DFT results

r2SCAN+D4 run on orthorhombic GeS [Pnma], (100) surface finished: γ_surf = 0.23 J/m^2
Boltzmann equation in the hybrid HSE06 run on Ba2IrO5 [Pnma], temperature: 300 finished: HSE06 mean relative line width of the phonon modes at 300 K from the Peierls-Boltzmann equation = 4.32 %, κC/(κP + κC) at 300 K (phonon BTE, HSE06) = 27.83 %
Boltzmann equation in r2SCAN run on Al2O6Se [P42/mnm, tetragonal], temperature: 300 finished: r2SCAN direction-averaged lattice thermal conductivity κL at 300 K = 37.82 W m-1 K-1, κ_lat along the lowest-conductivity axis (T = 300 K, BTE, r²SCAN) = 35.52 W m-1 K-1, max/min LTC anisotropy at 300 K (DFT-r2SCAN + BTE) = 1.19, mean relative phonon linewidth at 300 K (BTE, r2SCAN) = 0.63 %, relative coherence contribution to the lattice thermal conductivity at 300 K (BTE, r2SCAN) = 1.43 %
r2SCAN+rVV10 run on LiCaNi2P2 [P-3m1] finished: width of the photon-energy interval showing hyperbolic behaviour = 0.00 eV, C* = 14, lightness index L* = 70, red–green coordinate a* = -2, yellowness (b*) = 14, smallest principal value of ħω_p = 3.40 eV